compound; system; functional; remark; shift of the vacuum level by the adsorbate (relative to the adsorbate-free surface) [eV]
amorphous Al2O3 with a surface OH density of 7.2 nm⁻²; intact adsorbed SiF4, coverage 0.90 per nm²; r2SCAN on r2SCAN+rVV10 geometries; "one small patch, and a learned potential made the glass; the surface is metastable, as it has a lower form; a bond of the surface opens"; 0.40
hydroxylated (-111) face of monoclinic-phase HfO2 bearing 2.3 terminal and 2.3 bridging OH groups per square nanometer; adsorbed product of the step O-Hf(MeCp)2(OMe)* + H2O → O-Hf(MeCp)2(OH)* + MeOH (earlier: Hf(MeCp)2Me(OMe) binds at O-H and loses Me as CH4), coverage 0.76 per nm²; r2SCAN on r2SCAN+rVV10 geometries; the product may have lower forms; -0.82
α-cristobalite SiO2(101) with 4.9 Q³ silanols/nm²; adsorbed product of the step O-HfCl3* + glycol → O-HfCl2(OCH2CH2OH)* + HCl (earlier: HfCl4 binds at O-H and loses Cl as HCl), coverage 0.61 per nm²; r2SCAN on r2SCAN+rVV10 geometries; the product may have lower forms; -0.45
amorphous Si3N4 surface with 4.3 NH2 and 4.3 NH groups per nm²; reacted Mo(CO)6 (turned into C6H2MoNO6 (with NH2 from the slab, on Si)), coverage 0.86 per nm²; r2SCAN on r2SCAN+rVV10 geometries; "one small patch, and a learned potential made the glass; the surface is metastable, as it has a lower form; other products may be lower"; 1.44